Calculated properties

r2SCAN meta-GGA predicts that the Cu-N pair (Cu on Mo's site and interstitial N) in Mo (space group Im-3m) (108-site supercell, 3.52 Å apart, sharing 2 host neighbours, N beside 6 Mo) has a change in total relaxation volume on association of the two defects of 0.1 Å3, a largest displacement among the host lattice atoms of 0.38 Å, a Bader charge on Cu of -0.38 e, a d_min(Cu-Mo) of 2.72 Å, a Cu off-site displacement of 0.04 Å and a Bader charge on N of -1.52 e.

PBE0-D3(BJ)/SMD//B3LYP-D4 predicts that the aqueous cleavage of the Si-O bond of SiH2(GeH3)-OH (a cluster model of SiGe) by OH⁻ (plus 3 explicit H2O, etchant conc. 1 M, proceeding associatively) (remark: this method missed its lab check) has a ΔG_RC relative to isolated reactants (T = 25 °C) of -14.2 kJ/mol, a ΔG_TS1 relative to the sum of the isolated reactants (Si–O bond making, T = 25 °C) of 45.4 kJ/mol, a Gibbs free energy of the intermediate (adduct) relative to the separated reactants at 25 °C of 8.8 kJ/mol, a G(TS2) − G(separated reactants) for Si–O bond breaking with H transfer at 25 °C of 41.7 kJ/mol and a Gibbs free energy change from the separated reactants to the product complex at 25 °C of -15.1 kJ/mol.

optB88-vdW//rev-vdW-DF2 gives the splitting of adsorbed Si3H8 into adsorbed SiH3SiH2SiH2 and one hydrogen adatom on the silicon-terminated (210) face of HfSi (axis lengths b < c < a) (remark: not checked against measurements; an adsorbate has partly split) a ΔE_rxn (species adsorbed separately) of -0.28 eV.

HSE06 ΔSCF on r2SCAN geometries gives the Cl_{O}-Zn_{Ga} complex in monoclinic gallium oxide (charge 0, on the O site with 3 Ga at 1.84 to 1.94 Å and the Ga site with 4 O at 1.84 to 1.87 Å, atom: Zn with 3 O at 1.86 to 1.89 Å and 1 Cl at 2.35 Å, part of the defect) (remark: such values missed their lab check, which had only other elements) a Zn 2p core-level binding energy shift relative to substitutional Zn on the Ga site in charge state -1 of 0.99 eV.

r2SCAN on r2SCAN+rVV10 geometries gives a C atom (bonded to 3 H and C; 1.1 Å above the adsorbate-free surface's top heavy atom; one of 2 alike) of intact adsorbed SiH2(NEt2)2 on dehydrated amorphous SiO2 surface exposing strained silicon atoms and bearing 1.4 free OH groups per square nanometer (adsorbate coverage of 0.69 per nm²) (remark: one small patch, and a learned potential made the glass; the surface is metastable, as it has a lower form; at best metastable, as a reacted form is lower) an initial-state Bader charge of C (no core hole) of -0.07 e, a Bader charge on C in the core-hole state, including the charge of the hole of -1.11 e and a change in adsorbate Bader electron population from the ground state to the core-hole state (overestimates electron transfer) of 0.05.

DD-PBE0 on HSE06 geometries predicts that the C_{O}-Zr_{Hf} complex in polar orthorhombic hafnium oxide (space group Pca21) (charge +1, spin 1/2, on the O site with 4 Hf at a mean 2.18 Å, about C1 symmetry, nucleus: O with 2 Hf at 2.03 to 2.08 Å and 1 Zr at 2.24 Å, 2.56 Å from the atom with the most spin) (remark: the electron may be partly the host's own) has an a_iso(¹⁷O) of -19.5 MHz, an axial component of the ¹⁷O hyperfine tensor, (A∥ − A_iso)/2 of -6.43 MHz, a ¹⁷O quadrupolar coupling constant C_Q of 1.85 MHz and a net unpaired spin inside the atomic Voronoi polyhedron of 0.043 electrons.

HSE06 hybrid DFT predicts that O_i near the a-HfO2/a-SiO2 interface (2.1 Å into the amorphous HfO2 from interface 2, bonded to 1 Hf + 1 Si at charge 0, bonded to 2 Hf + 1 Si at charge -2, Fermi level at the VBM of amorphous HfO2, against O2 molecules) (remark: one site in one model; its depth differs with its charge; not checked against measurements) has a formation energy of the -1 charge state of 2.68 eV and a formation energy of the -2 charge state of 4.32 eV.

r2SCAN+rVV10//rev-vdW-DF2 predicts that surface-bound SiH on the (100) facet of rhodium (A = 1.16 nm²) has a ΔE_f per adsorbate at 0.9 nm^-2 vs. SiH4(g) and H2(g), mean of -2.79 eV, a ΔE_f per adsorbate at 5.2 nm^-2 vs. SiH4(g) and H2(g), mean of -2.89 eV, a ΔE_f per adsorbate at 7.7 nm^-2 vs. SiH4(g) and H2(g), mean of -2.86 eV, a ΔE_f per adsorbate at 10.3 nm^-2 vs. SiH4(g) and H2(g), mean of -2.68 eV, a ΔE_f per adsorbate at 12.0 nm^-2 vs. SiH4(g) and H2(g), mean of -2.48 eV and a ΔE_f per adsorbate at 13.8 nm^-2 vs. SiH4(g) and H2(g), mean of -2.25 eV.